DFT (r2SCAN) run on Be5SiB2C (space group I-4m2, no. 119) finished: formation energy from the elements = -0.08 eV per atom
r²SCAN+rVV10 run on Mg3NTe2 (space group P4/nmm, no. 129) finished: formation energy from the elements = -0.89 eV per atom
DFT (r2SCAN) run on Mg3TiPd4SbTe3 (space group P-43m) finished: formation energy from the elements = -0.67 eV per atom
r²SCAN+U run on Cu3TiO4 (space group C2/m, no. 12) finished: formation energy from the elements = -1.64 eV per atom
r²SCAN+rVV10 run on ScS2 (space group P-1, no. 2) finished: formation energy from the elements = -1.79 eV per atom
DFT (r2SCAN) run on Co3In (space group Pm-3m, no. 221) finished: formation energy from the elements = 0.21 eV per atom
r²SCAN+rVV10 run on KTl8YTe6 (space group I4/m, no. 87) finished: formation energy from the elements = -0.67 eV per atom
DFT (r2SCAN) run on Sc4B3Bi (space group P-1, no. 2) finished: formation energy from the elements = -0.70 eV per atom
DFT (r2SCAN) run on YScMnNiIr (space group I4/mmm) finished: formation energy from the elements = -0.48 eV per atom
r²SCAN+rVV10 run on ZrTaV2Se6 (space group P-3c1, no. 165) finished: formation energy from the elements = -1.16 eV per atom
DFT (r2SCAN) run on MgTiNb2 (space group Ibam, no. 72) finished: formation energy from the elements = 0.03 eV per atom
DFT (r2SCAN) run on CdCoFe2V2O10 (space group Pmn21) finished: formation energy from the elements = -1.92 eV per atom